Compound & Symmetry & Case & Method & Remark & Vacancy trapping energy of interstitial chlorine neglecting zero-point energy (positive when trapping is favorable) [eV] & Cl–vacancy binding energy (relative to interstitial Cl, positive for attraction, with r2SCAN ZPE correction) [eV] \\
\hline
Ti2CN & I41/amd & Cl trapped at a vacancy of C, Cl next to 6 Ti and 5 N and 7 C, one N atom moved from its own site to a site of C & r2SCAN+rVV10 on rescaled r2SCAN geometries & not checked against measurements; the lowest interstitial has a host atom off its site, which may take a high barrier to reach; in the undisturbed crystal it would dissolve less, bind to vacancies much more strongly and perhaps move faster; the small cell strains the interstitial, raising its energy; the lone vacancy reconstructs, with one N atom moved from its own site to a site of C & 6.23 & 6.23 \\